{"compound": "oxygen interstitial near the interface between monoclinic HfO2(001) and amorphous SiO2", "system": "0.1 Å beyond interface 1 into m-HfO2, bonded neighbors 1 O at defect charge +2 and 2 Si at defect charge -2", "method": "HSE06", "remark": "one site in one model; includes a wider rearrangement of the stack; the defect moves or rebonds away from this site; not converged with the cell's size; its depth differs with its charge; this method missed its lab check", "spacing of the (q/q−1) and (q+1/q) charge transition levels, U_eff = ε(q/q−1) − ε(q+1/q), at q = +1 [eV]": -1.35, "spacing of the (q/q−1) and (q+1/q) charge transition levels, U_eff = ε(q/q−1) − ε(q+1/q), at q = 0 [eV]": 0.56, "spacing of the (q/q−1) and (q+1/q) charge transition levels, U_eff = ε(q/q−1) − ε(q+1/q), at q = -1 [eV]": 0.10}
{"compound": "interstitial O in non-crystalline Ga2O3", "system": "at a site where it relaxes in charge state 0 to a peroxide ion, with O–Ga bonds of 1.97 and 1.98 Å on one O and 1.94 and 1.95 Å on the other", "method": "HSE06 (relaxed in HSE06)", "remark": "a learned potential made the glass; not checked against measurements, and a related check on crystals missed; one site in one model; includes a lasting rearrangement of the glass", "effective U of the defect [eV]": -0.77}
{"compound": "an N vacancy near the interface of Si3N4 on the polar faces of Al0.25Ga0.75N", "system": "1.4 Å into the Al0.25Ga0.75N from interface 1, the metal face, (0001), of Al0.25Ga0.75N against Si3N4, at a site bonded to 4 Ga", "method": "HSE06", "remark": "one site in one model; this method missed its lab check", "spacing of the (q/q−1) and (q+1/q) charge transition levels, U_eff = ε(q/q−1) − ε(q+1/q), at q = +2 [eV]": -0.19, "spacing of the (q/q−1) and (q+1/q) charge transition levels, U_eff = ε(q/q−1) − ε(q+1/q), at q = +1 [eV]": 2.71, "spacing of the (q/q−1) and (q+1/q) charge transition levels, U_eff = ε(q/q−1) − ε(q+1/q), at q = 0 [eV]": 0.22}
{"compound": "O_i in low-density a-InGaZnO4 (ρ = 4.75 g/cm³)", "system": "site whose relaxed geometry at charge 0 is a peroxide anion, cation neighbors In at 2.17 and 2.25 Å for one O, Zn at 2.09 Å and In at 2.16 Å for its partner", "method": "HISS", "remark": "a learned potential made the glass; not checked against measurements, and a related check on crystals missed; a single hole may be bound too weakly; one site in one model; includes a lasting rearrangement of the glass", "effective U of the defect [eV]": -1.55}
{"compound": "germanium vacancy (V_Ge) near the interface of SiO2 with (110)-oriented Si0.75Ge0.25 biaxially strained to match silicon", "system": "distance from interface 2 into Si0.75Ge0.25 = 2.6 Å, 4 bonds to Si", "method": "HISS", "remark": "one site in one model; includes a wider rearrangement of the stack; the defect moves or rebonds away from this site; not converged with the cell's size; the same calculation in HSE06 missed its lab check", "spacing of the (q/q−1) and (q+1/q) charge transition levels, U_eff = ε(q/q−1) − ε(q+1/q), at q = -1 [eV]": 0.32}
{"compound": "copper interstitial close to the SiO2/Si3N4 interface", "system": "0.5 Å into the amorphous SiO2 from interface 2, bonded to 2 N + 2 O at charge +2, bonded to 1 N + 1 O + 2 Si at charge -1", "method": "TASK", "remark": "one site in one model; its depth differs with its charge; the same calculation in HSE06 missed its lab check", "spacing of the (q/q−1) and (q+1/q) charge transition levels, U_eff = ε(q/q−1) − ε(q+1/q), at q = +1 [eV]": 3.13}
{"compound": "interstitial O in non-crystalline Ga-Zn oxide of metal ratio Ga:Zn = 1:2", "system": "site that relaxes to a peroxide ion in charge state 0, with one O bonded to two Ga at 1.94 and 1.94 Å and the second O to two Zn at 2.05 and 2.06 Å", "method": "HSE06 (relaxed in HSE06)", "remark": "a learned potential made the glass; not checked against measurements, and a related check on crystals missed; one site in one model; a lower form exists; includes a lasting rearrangement of the glass", "effective U of the defect [eV]": -0.15}
{"compound": "interstitial hydrogen near the interface between HfO2 and Ge(001)", "system": "0.4 Å into the Ge from interface 2, the lower (001) face of Ge against HfO2, bonded to 1 O at charge +1, bonded to 1 O at charge -1", "method": "r2SCAN", "remark": "one site in one model; includes a wider rearrangement of the stack; its rebonding leaves an atom further out short of a bond; the H stays a proton, with its electrons on the stack's own atoms; its depth differs with its charge; the same calculation in HSE06 missed its lab check", "spacing of the (q/q−1) and (q+1/q) charge transition levels, U_eff = ε(q/q−1) − ε(q+1/q), at q = 0 [eV]": -3.18}